Calculations on S at a substitutional site neighboring S at a substitutional site in c-Si (energetically preferred configuration in each charge state) with HSE (remark: a charge isn't stable at this strain) yield a change in formation energy at +2% biaxial strain in the (001) plane in the most favourable orientation (charge 0) of -126 meV. With r²SCAN+rVV10, we obtain for one H2 molecule in amorphous-phase Na2Si2O5 (solute at rest in its lowest-energy site in one amorphous cell, centred 2.47 Å from the nearest atom of the solute-free host, minimum solute–host separation r(H–O) = 2.36 Å) (remark: a learned potential made the glass; bonds of the glass change) a Bader charge of the molecule of -0.01 e, a bond length in the molecule of 0.753 Å, a largest displacement of an atom of the glass of 0.57 Å and a strain energy of the glass of 0.01 eV.